First-principles data

Cu$_{2}$Co$_{2}$TiSnSe$_{8}$ (space group C2/m) was studied in r²SCAN (remark: doubtful: the cell and its end members may not have kept one structure), where its ΔE$_{mix}$ vs. Imma CuCoSnSe$_{4}$ and Imma CuCoTiSe$_{4}$ equals 9.944 meV per atom.